Simulation summary

Compound, Space group, Case, Method, Remark, Result
tetragonal rutile tin(IV) oxide, -, "Zn(Sn), charge +1, spin 3/2, about Cs symmetry, nucleus: Sn with 6 O at 2.06 to 2.09 Å, 4.24 Å from the atom with the most spin, mean of 2 alike", HSE06, "a lower, rearranged state exists", net spin on the atom (in its Voronoi cell) 0.000 electrons; net d spin on the atom (in its PAW sphere) 0.001 electrons
the reaction SiHCl3* → SiHCl2* + Cl* on Si-terminated NbSi2(10-12) precovered with 9.1 Cl per nm², -, 1.53 nm² cell, RPBE//rev-vdW-DF2, "the layer has a lower arrangement that the search missed; the surface itself rearranges; counts from the reactant's rearranged layer; the top may be too high, as its layer is in a higher form than the reactant's; the search may have missed a lower arrangement of the layer; may include a further rebuilding of the surface", energy of the transition state relative to the gas-phase reactant 3.61 eV
otherwise hydrogen-terminated Ge(110) surface, -, "reaction Si2H5* + H* → SiH2* + SiH4(g) (elimination from an adsorbed fragment; the group's SiH3 leaves with the other site's H) at two bonded surface atoms (Ge-Si2H5 and Ge-H), 1.36 nm² cell", HSE06-D3(BJ)//r2SCAN+rVV10, not checked against measurements; other bonds change too, "reaction energy (to the separated products) 1.79 eV; reaction energy (to the adsorbed products, before desorption) 1.53 eV; desorption energy of the gaseous product 0.26 eV"
H₃PO₄-mediated Si–N bond breaking with H₃O⁺ participation in the Si(NH₂)(OH)₂-NHSiH₃ cluster model of SiN_x in aqueous media, -, "3 further explicit waters, etchant at 1 mol/L, its parts already together, associative path", LC-ωPBE-D3(BJ)/SMD//B3LYP-D4, this method missed its lab check, "Gibbs energy of the reactant complex relative to the separated reactants (25 °C) -32.1 kJ/mol; Gibbs energy of the first transition state relative to the separated reactants (Si-O forms, 25 °C) -14.0 kJ/mol; Gibbs energy of the first intermediate relative to the separated reactants (adduct, 25 °C) -41.5 kJ/mol; Gibbs energy of the second transition state relative to the separated reactants (H transfer, 25 °C) -29.1 kJ/mol; Gibbs energy of the second intermediate relative to the separated reactants (adduct, 25 °C) -55.5 kJ/mol; Gibbs energy of the third transition state relative to the separated reactants (Si-N breaks, 25 °C) -34.6 kJ/mol"
hydroxyl-terminated α-Al₂O₃(0001) (15.3 μ-OH/nm²), -, "band of the torsion of OH bonded to Hf (one mode per cell) at the reacting site before the step O-H* + O-Hf(OH)3* → (O)2Hf(OH)2* + H2O (earlier: HfCl4 binds at O-H and loses Cl as HCl, then H2O replaces the grafted group's Cl with OH, releasing HCl (three times)), 1.4 nm² cell", r2SCAN+rVV10, "not checked against measurements; less sure, as it couples to atoms that were held", "infrared intensity (per cell, field normal to the surface) 26 km/mol"
one F atom replacing one O atom in amorphous In-Ga-Zn oxide (In:Ga:Zn atomic ratio 1:1:2), -, "at an O site originally bonded to Ga at 1.82 Å, Zn at 1.96 Å, Zn at 1.97 Å", DD-PBE0, a learned potential made the glass; not checked against measurements; one site in one model, "Fermi level, counted upwards from the conduction band minimum, at which the ion takes two electrons and parts into a neutral O vacancy and a distant ion (charge +1) 0.06 eV"
bare β-Ga2O3(010), -, "surface Ga atom (bonded to 5 O; 1.7 Å below the adsorbate-free surface's top heavy atom) beside reacted GaMe3 (split into C2H6Ga (on O) and CH3 (on Ga)), coverage 0.73 per nm²", r2SCAN on r2SCAN+rVV10 geometries, "the surface is metastable, as it has a lower form; other products may be lower", "Bader charge of Ga (ground state) 1.95 e; Bader charge of Ga (with the core hole, counting its charge) 2.32 e"
interstitial Ga near the interface of amorphous SiO2 on amorphous InGaZnO4 (model 2), -, "0.5 Å into the amorphous InGaZnO4 from interface 2, bonded to 5 O at charge +3, bonded to 1 In + 3 O at charge +1", TASK, one site in one model; a metastable level in HSE06; includes a wider rearrangement of the stack; the defect moves or rebonds away from this site; not converged with the cell's size; the same calculation in HSE06 missed its lab check, transition level above valence band of amorphous InGaZnO4 (+2/+1) 1.28 eV
rutile TiO2 with 1 S for O in 16 formula units, -, "stress-free, space group Fmm2, the ideal rutile cell's axes a ≤ b", r2SCAN+rVV10, not checked against measurements; the rutile cell can't hold a distortion that may lower it; undoped rutile TiO2 comes out much too soft; includes local shifts around the defects, mean polar displacement of Ti along a 0.014 Å; mean polar displacement of Ti along b 0.014 Å; mean polar displacement of Ti along c 0.000 Å
zirconium boride (ZrB₂), P6/mmm, "carbon trapped by the boron vacancy, C next to 3 B, including the vacancy's formation, C taken from CH4 with release of H2, removed B referred to the pure element", PBEsol on rescaled r2SCAN geometries, not checked against measurements, solution energy (without zero-point energy) 2.95 eV; solution energy (with zero-point energy from r2SCAN) 2.40 eV
reaction Ir(CH2CHCHCH2)(Cp)* → Ir(Cp)* + CH2CHCHCH2* on Ir(211) precovered with 7.7 NH per nm², -, 1.82 nm² cell, harmonic transition-state theory on r2SCAN+rVV10//rev-vdW-DF2, "the same calculation in rev-vdW-DF2 missed its lab check on clean surfaces' barriers; the barrier may be too high, as the path starts above the reactants' lowest state; may be too fast, as any rise to the separated fragments isn't counted", log10 of the forward rate constant in s⁻¹ (200 °C) 10.2; log10 of the forward rate constant in s⁻¹ (300 °C) 10.6; log10 of the forward rate constant in s⁻¹ (400 °C) 11.0
reactant complex of the gas-phase abstraction Ni(Me-amd)2 + H → Ni(CH3NC(CH3)NCH2)(Me-amd) + H2, -, "doublet; Me-amd: N,N'-dimethylacetamidinate", PBE0-D3(BJ)//ωB97X-D3(BJ), not checked against measurements, enthalpy at 298 K relative to the separated reactants -106.6 kJ/mol
reaction NiCp(NO)* → Ni(cyclo[CCHCHCHCH])(NO)* + H* on Al/Ni-terminated NiAl(110) precovered with 22.4 Ni per nm², -, 0.94 nm² cell, harmonic transition-state theory on rev-vdW-DF2, "this method missed its lab check on clean surfaces' barriers; the surface itself rearranges; the layer rearranges into a higher form than its reference, and a lower one may exist; an adsorbed state may be short-lived; may be too fast, as any rise to the separated fragments isn't counted", log10 of the forward rate constant in s⁻¹ (200 °C) 4.8; log10 of the forward rate constant in s⁻¹ (300 °C) 6.3; log10 of the forward rate constant in s⁻¹ (400 °C) 7.3
clean (110) surface of GaAs strained in-plane by +3.0%, -, "reaction AsH3(g) → AsH2* + H* (dissociative adsorption; AsH2 goes to the Ga atom and H to the As atom) at two bonded surface atoms (bare Ga and bare As), 1.44 nm² cell", transition-state theory on rev-vdW-DF2//r2SCAN+rVV10, r2SCAN+rVV10 missed its lab check on barriers, "log10 of the rate of crossing the barrier in s⁻¹ (from the gas at 1 Torr, per free site, 400 °C) -1.9; log10 of the rate of crossing the barrier in s⁻¹ (from the gas at 1 Torr, per free site, 550 °C) -1.1; log10 of the rate of crossing the barrier in s⁻¹ (from the gas at 1 Torr, per free site, 700 °C) -0.4; log10 of the rate constant of crossing the barrier in s⁻¹ (from the adsorbed state, 400 °C) 4.8; log10 of the rate constant of crossing the barrier in s⁻¹ (from the adsorbed state, 550 °C) 6.2; log10 of the rate constant of crossing the barrier in s⁻¹ (from the adsorbed state, 700 °C) 7.1"
hexagonal lanthanum sesquioxide, -, "Ni(La), charge 0, spin 3/2, about C3v symmetry, nucleus: O with 1 Ni at 1.86 Å and 3 La at 2.53 to 2.59 Å, 1.86 Å from the atom with the most spin, mean of 3 alike", HSE06, -, isotropic ¹⁷O hyperfine coupling a -16.0 MHz; axial ¹⁷O hyperfine coupling b (A∥ = a + 2b) 5.89 MHz; quadrupole coupling eQVzz/h of ¹⁷O -3.70 MHz; field-gradient asymmetry η 0.52; net spin on the atom (in its Voronoi cell) 0.238 electrons; net s spin on the atom (in its PAW sphere) 0.007 electrons
"calcium and molybdenum co-doped HfO₂, monoclinic P21/c polymorph, 3.12% and 3.12% of cation sites respectively", -, "stress-free, one quasi-random Hf30CaMoO64 cell", r2SCAN+rVV10, not checked against measurements, energy relative to the polar Pca21 phase -38.1 meV per formula unit